Computed values

HSE06 gives a (100) slab of monoclinic Zr3Nb2N5 (C2/m) (thickness t = 18.4 Å) a density of states within about 0.2 eV of the Fermi energy of 0.213 states/eV per atom.
r2SCAN predicts that a (100) thin film of Sr6MgAg (film thickness ca. 9 Å, Miller indices {110} in the underlying tetragonal lattice, Zn substitution at the outermost Mg positions) has a density of states within about 0.2 eV of the Fermi energy of 1.136 states/eV per atom.
BEEF-vdW gives a (110) slab of tetragonal RuPt (P4/nmm) (thickness t = 5.7 Å) (remark: doubtful) a density of states within about 0.2 eV of the Fermi energy of 1.117 states/eV per atom.
LDA gives a (10-11) slab of rhombohedral Ba2Au3 (R-3m) (thickness t = 12.2 Å) a density of states within about 0.2 eV of the Fermi energy of 0.592 states/eV per atom.
BEEF-vdW gives a (100) slab of orthorhombic tantalum monoboride (TaB) (Cmcm) (thickness t = 8.2 Å) a density of states within about 0.2 eV of the Fermi energy of 0.619 states/eV per atom.
HISS gives a (11-20) film of IrCo2Ni (about 8 Å thick, with Ru for the outermost Co) (remark: doubtful: the run may have ended in a false, metastable or unconverged electronic or spin state) a density of states within about 0.2 eV of the Fermi energy of 0.219 states/eV per atom, a spin polarization near the Fermi level of 2.16 % and a largest atomic spin magnetic moment of 2.333 Bohr magnetons.
r2SCAN gives a (110) slab of tetragonal ordered RuGe0.25Si0.75 (P4/mmm) (thickness t = 6.2 Å) a density of states within about 0.2 eV of the Fermi energy of 0.498 states/eV per atom.
PBEsol predicts that a (100) slab of monoclinic Sc2Al3Ge2 (C2/m) (thickness t = 14.4 Å) has a density of states within about 0.2 eV of the Fermi energy of 0.431 states/eV per atom.
HSE06 predicts that a (110) slab of monoclinic FeCo4Ge (C2/m) (thickness t = 12.6 Å) has a density of states within about 0.2 eV of the Fermi energy of 0.230 states/eV per atom, a spin polarization near the Fermi level of 12.96 % and a largest atomic spin magnetic moment of 3.186 Bohr magnetons.
PBEsol gives tetragonal CeCo2Ge2 (I4/mmm) (remark: doubtful) a density of states within about 0.2 eV of the Fermi energy of 1.340 states/eV per atom and a spin polarization near the Fermi level of 10.12 %.
PBEsol predicts that a (010) slab of monoclinic La2Fe2Al2C (C2/m) (thickness t = 4.2 Å) has a density of states within about 0.2 eV of the Fermi energy of 0.725 states/eV per atom.
LDA predicts that a (110) slab of tetragonal In2GaTe3 (I4/mmm) (thickness t = 9.1 Å) (remark: doubtful) has a density of states within about 0.2 eV of the Fermi energy of 0.430 states/eV per atom.
HSE06 predicts that a (100) slab of orthorhombic NiBiTe (Pmn21) (thickness t = 11.9 Å) has a density of states within about 0.2 eV of the Fermi energy of 0.446 states/eV per atom.
PBEsol gives a (110) slab of monoclinic Ge4C (C2/m) (thickness t = 10.8 Å) a density of states within about 0.2 eV of the Fermi energy of 0.186 states/eV per atom.
r2SCAN predicts that the (010) surface of Au2Cu (Pnma) (8.0 Å film) has a density of states within about 0.2 eV of the Fermi energy of 0.337 states/eV per atom.
PBEsol gives a (100) slab of tetragonal CaFe2SiP (I4mm) (thickness t = 7.7 Å) a density of states within about 0.2 eV of the Fermi energy of 0.785 states/eV per atom, a spin polarization near the Fermi level of -34.55 % and a largest atomic spin magnetic moment of 1.604 Bohr magnetons.
PBEsol predicts that the (100) surface of BaPdSi3 (I4mm) (6.6 Å film) has a density of states within about 0.2 eV of the Fermi energy of 0.549 states/eV per atom.
MS-B86bl predicts that hexagonal hafnium disilicide (HfSi2) (P6222) has a density of states within about 0.2 eV of the Fermi energy of 0.349 states/eV per atom.
HSE06 predicts that orthorhombic TiNb3Ga2 (Cmmm) has a density of states within about 0.2 eV of the Fermi energy of 0.574 states/eV per atom.
rVV10 gives an isolated sheet of orthorhombic OsOCl2 (Immm) (3 layers thick) a density of states within about 0.2 eV of the Fermi energy of 0.234 states/eV per atom.
r2SCAN gives a (101) slab of tetragonal HfTa4Nb5 (P4/mmm) (thickness t = 9.7 Å) a density of states within about 0.2 eV of the Fermi energy of 1.105 states/eV per atom.
LDA predicts that the (100) surface of Mo2RuNi (I4/mmm) (5.7 Å film) has a density of states within about 0.2 eV of the Fermi energy of 1.156 states/eV per atom.
r2SCAN predicts that a (10-10) slab of hexagonal Ca3PtAl3Sn2 (P-62m) (thickness t = 18.8 Å) has a density of states within about 0.2 eV of the Fermi energy of 0.441 states/eV per atom.
HSE12s gives a (10-10) slab of hexagonal Ti6ZnAs2 (P-62m) (thickness t = 17.8 Å) a density of states within about 0.2 eV of the Fermi energy of 0.652 states/eV per atom.